Simulation summary

At the r2SCAN on HSE06 geometries level, interstitial N in monoclinic InGaZnO₄ (indium gallium zinc oxide) in P2/m, No. 10 (Ga and Zn ordered in rows, charge +2, spin 1/2, about Cs symmetry, nucleus: In with 6 O at 2.10 to 2.39 Å, 3.07 Å from the atom with the most spin, mean of 2 alike) (remark: the isotropic part lacks core polarization) shows an isotropic ¹¹⁵In hyperfine coupling a of 67.2 MHz and an axial ¹¹⁵In hyperfine coupling b (A∥ = a + 2b) of 3.40 MHz.
According to r2SCAN on HSE06 geometries, a Ca substitutional on In in bixbyite indium sesquioxide in Ia3̄, No. 206 (charge 0, spin 1/2, on the In site with 6 O at a mean 2.18 Å, about C1 symmetry, nucleus: In with 5 O at 2.08 to 2.21 Å, 2.53 Å from the atom with the most spin) (remark: a lower, rearranged state exists; the isotropic part lacks core polarization) has an isotropic ¹¹⁵In hyperfine coupling a of -208 MHz and an axial ¹¹⁵In hyperfine coupling b (A∥ = a + 2b) of -2.50 MHz.